First-principles data

Calculations on the (11-20) facet of Sn2Ge3Se2Te3 in R3m (6.3 Å thin film) with rMS-RPBEl (remark: doubtful: it includes the strain energy of another functional's geometry) yield a surface energy of 0.24 J/m2.
Calculations on the (110) facet of Cs5F4Cl in C2/m (8.1 Å thin film) with HSE yield a surface energy of 0.19 J/m2.
With PET-OMat-S (machine-learned potential), we obtain for the (001) facet of ScTi3 in Pmmn (5.2 Å thin film) a surface energy of 1.31 J/m2.
Calculations on the (100) facet of BaCaTe4 in P4/nbm (3.4 Å thin film) with HSE yield a surface energy of 0.44 J/m2.
Calculations on the (0001) facet of CoNi2Al4 in R-3m (12.9 Å thin film) with GGA-PBEsol yield a surface energy of 1.76 J/m2.
With GGA-PBEsol, we obtain for the (100) facet of Y2IrNiAl in Imm2 (8.3 Å thin film) a surface energy of 1.58 J/m2.
Calculations on the (0001) surface of NbNi3 in P63/mmc (8.5 Å film) with PET-OMat-S (machine-learned potential) yield a surface energy of 2.03 J/m2.
Calculations on the (110) facet of TiCoNiGa in F-43m (6.1 Å thin film) with GGA-PBEsol yield a surface energy of 2.00 J/m2.
Calculations on the (11-20) facet of ZrNbCGe in P-3m1 (6.5 Å thin film) with HSE (remark: doubtful: it includes the strain energy of another functional's geometry) yield a surface energy of 2.31 J/m2.
With GGA-PBEsol, we obtain for the (100) facet of Sr2AlBiO6 in I4/m (11.1 Å thin film) a surface energy of 1.17 J/m2.
With GGA-PBEsol, we obtain for the (010) surface of Ag2HgSiSe3Te in Cm (8.3 Å film) a surface energy of 0.28 J/m2.
With r²SCAN, we obtain for the (11-20) facet of Ti3WRu4 in R-3m (10.8 Å thin film) a surface energy of 2.38 J/m2.